Simulation summary

PBE0 run on monoclinic CoPS [No. 14] (remark: doubtful: it includes the strain energy of another functional's geometry) finished: energy relative to the Pca21 structure = 2.99 meV/atom